According to DFT-r2SCAN, Al6PSb5 in Pm has a mean atomic volume of 27.9 A^3/atom.
As measured, PdS2 (Pbca) has a formation enthalpy of -0.281 eV/atom (298 K). At the DFT-PBEsol level, orthorhombic PdS2 in Pbca shows a ΔEf of -0.33 eV atom⁻¹.
According to DFT (LDA), monoclinic Pt2S2SeTe in Cm has a shortest interatomic contact of 2.369 Å.
According to SevenNet-l3i5 (machine-learned potential), zinc replacing cobalt in tetragonal Li2MnCoP2 in P-4m2 (1-in-8 replacement) has a substitution energy E_sub of 0.75 eV.